DFT results

| formula | symmetry | method | hole eff. mass (ab plane) [mₑ] | c-axis hole effective mass [mₑ] |
|---|---|---|---|---|
| KMgP3O9 | R3 | r2SCAN meta-GGA | 17 | 34 |